| Formula | Case | Functional | Remark | C_Q(²H) [MHz] | EFG asymmetry parameter η |
|---|---|---|---|---|---|
| melt-quenched amorphous InGaZnO4 (quench rate 270 K/ps) | H atom (of a hydroxyl; nearest O at 1.002 and 1.67 Å; its O has Ga at 1.89 Å (which has 5 O), In at 2.27 Å (6 O), Ga at 2.31 Å (5 O)) at interstitial H (charge +1; as a hydroxyl; nearest metals Ga at 2.5 Å, Ga at 2.6 Å, Ga at 2.7 Å, In at 2.8 Å and Zn at 2.8 Å) | r²SCAN | such values missed their lab check, which had only other elements; a learned potential made the glass | 0.188 | 0.07 |